{"formula": "Sn2GeBr6", "sg": "P-31m", "xc": "rev-vdW-DF2", "formation energy [eV/atom]": -0.94}
{"formula": "Sr3Sn2GeF18", "sg": "Immm", "xc": "mBEEF", "remark": "doubtful: it includes the strain energy of another functional's geometry", "energy of mixing from SrSnF6 and SrGeF6 in the Fm-3m structure [meV/atom]": 3.461}